Q: What does rev-vdW-DF2 give for surface-bound Ru(C6H6) on aluminum-terminated RuAl(100)?
A: The shortest adsorbate-to-substrate Ru–Al bond distance is 2.56 Å, the shortest Ru(adsorbate)–Ru(surface) bond length is 3.06 Å, the d_max(Ru-C) within the adsorbate is 2.29 Å and the longest C-C bond length in the adsorbate is 1.43 Å.